First-principles data

LDA predicts that tetragonal MoPd3 [I4/mmm] (remark: doubtful: it includes the strain energy of another functional's geometry) has a formation energy per atom of -0.1 eV/atom.